Calculated properties

Crystal	System	Method	Remark	Estimated residual outward kinetic energy of N after escape, for a recoil energy of 11.41 eV [eV]	Estimated residual outward kinetic energy of N after escape, for a recoil energy of 12.43 eV [eV]
initially bare cubic TaN(100), then modified (N replaced by O: 5.2 per nm²)	recoil ejection of N from the surface, nitrogen at a depth of 2.38 Å from the slab's highest atom, attached through 4 N–Ta bonds, recoiling perpendicularly outward, 0 K, 0.77 nm² cell	r²SCAN molecular dynamics	not checked against measurements; r2SCAN probably overstates the slab's magnetism	0.67	1.71